Computed values

Sc3ZnAl2 (space group P4/mmm), biaxially strained by -1.5% in the (110) plane | LDA | electronic density of states near the Fermi level (within about 0.2 eV): 0.590 states/eV per atom | ΔE vs. the undeformed cell: 5.321 meV per atom | direction-averaged in-plane stress σip (positive for tension): -3.290 GPa
Li2TlGaSe4 (space group I-4) | PBEsol | εs: 11